## (101) surface of α-cristobalite SiO2 bearing 2.4 trimethylsiloxy and 2.4 OH groups per square nanometer, Si atom (in F2Si; bonded to 2 F, and to C and Si of the surface) of reacted SiF2 (turned into CH3F2Si (with CH3 from the slab, on Si)), surface coverage 0.61 nm⁻²
PBEsol ΔSCF on r2SCAN+rVV10 geometries results
remark: not checked against measurements; one of several forms of this termination; other products may be lower
core-level Si 2p3/2 binding-energy shift (relative to Si bonded to 2 F in gaseous SiF2): -3.35 eV

## bare (10-10) face of beta-Si3N4, Si atom (bonded to 2 H and 2 Cl) of intact adsorbed SiH2Cl2, surface coverage 0.76 nm⁻²
PBEsol ΔSCF on r2SCAN+rVV10 geometries results
remark: not checked against measurements; at best metastable, as a reacted form is lower
core-level Si 2p3/2 binding-energy shift (relative to Si bonded to 2 H and 2 Cl in gaseous SiH2Cl2): -0.50 eV